Calculated properties

A Ga atom (bonded to 4 O; 2.86 Å from the defect) at interstitial H (charge +1; as a hydroxyl; nearest metals Ga at 2.4 Å, In at 2.6 Å, Ga at 2.8 Å, Ga at 2.9 Å and Zn at 3.0 Å) in amorphous InGaZnO4 was studied in DFT-r2SCAN (remark: not checked against measurements; a learned potential made the glass; includes a lasting rearrangement of the glass; without the cell's charged background, about 0.2 eV higher per unit of positive charge; with the core hole its sign may differ), where its Ga 1s BE shift (initial state only) vs. mean Ga BE of the defect-free film equals 0.17 eV and its defect-induced initial-state shift in the Ga 1s binding energy of the same atom equals -0.07 eV.